Computed values

rhombohedral beryllium zinc sulfide (Be2Zn5S7) (R3m, No. 160) (+2% (0001) biaxial strain) was studied in PBEsol+D4, where its CBM effective mass equals 0.23 m₀.
Mg3Al2O6 (R3m) was studied in r2SCAN, where its CBM effective mass equals 0.37 m₀.
orthorhombic K2TlPO4 (Imm2, No. 44) was studied in r2SCAN (remark: doubtful), where its CBM effective mass equals 1.12 m₀.
triclinic hafnium zirconium tin sulfide (Hf2ZrSnS8) (P-1, No. 2) (P-1 ordering) was studied in N12 (remark: doubtful), where its CBM effective mass equals 0.52 m₀.
Within r2SCAN, orthorhombic lithium tin oxide (Li2SnO3) (Cmc21, No. 36) is found to have a CBM effective mass of 0.48 m₀.
Within HSE06, monoclinic SrPb2SnTe3S (Pm, No. 6) (+1% [100] uniaxial strain) is found to have a CBM effective mass of 0.32 m₀.
Within HSE06+D3(BJ), MoW3S7Te (P3m1) is found to have a CBM effective mass of 0.39 m₀.
Mg3Cd2ZnS6 (P-4m2) was studied in GLLB-SC, where its CBM effective mass equals 0.26 m₀.